The point defect W_Hf in orthorhombic hafnium(IV) oxide [No. 29] (charge -3, spin 1/2, about C1 symmetry, nucleus: Hf with 7 O at 2.05 to 2.25 Å, 3.62 Å from the atom with the most spin) was studied in HSE (remark: the electron may be partly the host's own), where its Voronoi spin population of the atom equals 0.006 electrons and its integrated d spin density inside the atomic PAW sphere equals 0.006 electrons.